YSc2AlN4 (P2/m)
functional: r2SCAN
remark: doubtful: the cell and its end members may not have kept one structure
energy of mixing from YSc3N4 and YAl3N4 in the Cmmm structure: 84.56 meV/atom

YScAl2N4 (Cmmm, #65)
functional: TPSS
remark: doubtful: it includes the strain energy of another functional's geometry
energy of mixing from YSc3N4 and YAl3N4 in the Cmmm structure: 170.1 meV/atom